First-principles data

unsupported 8-cation-layer (011) slab cleaved from ferroelectric o-Hf$_{0.5}$Zr$_{0.5}$O$_2$ (Pca21), c is the polar axis, cation planes alternate between Hf and Zr, added ion pairs (H⁺ on the negative surface, OH⁻ on the positive), 1 per 1×2 cell of 75 Å²
functional: r²SCAN+rVV10
remark: not checked against measurements
spacing between cation layers 7 and 8 (counted from the polarization's positive face): 1.529 Å

unsupported 12-cation-layer (011) slab cleaved from ferroelectric o-HfO$_2$ (Pca21), polarization along the c axis, (1×2) surface cell, 1 O²⁻ added to the positive side and 1 removed from the negative side per 74 Å²
functional: r²SCAN+rVV10
remark: not checked against measurements
spacing between cation layers 7 and 8 (counted from the polarization's positive face): 1.769 Å
spacing between cation layers 8 and 9 (counted from the polarization's positive face): 1.790 Å
spacing between cation layers 9 and 10 (counted from the polarization's positive face): 1.755 Å
spacing between cation layers 10 and 11 (counted from the polarization's positive face): 1.865 Å
spacing between cation layers 11 and 12 (counted from the polarization's positive face): 1.605 Å

unsupported 8-cation-layer (101) slab cleaved from ferroelectric o-ZrO$_2$ (Pca21), polar c axis, F⁻ adsorption on the positive face and F-for-O substitution on the negative face, 1 of each per 37 Å² surface cell
functional: r²SCAN+rVV10
remark: not checked against measurements
spacing between cation layers 7 and 8 (counted from the polarization's positive face): 1.657 Å